Simulation summary

scalar-relativistic LDA run on O–Ca pair (neutral atoms, isolated), lowest-energy state found, with respect to the isolated atoms (remark: not checked against measurements) finished: interaction energy (1.4 Å apart) = -2.802 eV, interaction energy (1.5 Å apart) = -4.616 eV
scalar-relativistic r2SCAN run on Zn–Ge pair (neutral atoms, isolated), lowest-energy state found, with respect to the isolated atoms (remark: not checked against measurements) finished: interaction energy (1.2 Å apart) = 38.74 eV, interaction energy (1.3 Å apart) = 24.43 eV, interaction energy (1.4 Å apart) = 15.38 eV, interaction energy (1.5 Å apart) = 9.524 eV, interaction energy (1.6 Å apart) = 5.684 eV, interaction energy (1.8 Å apart) = 1.493 eV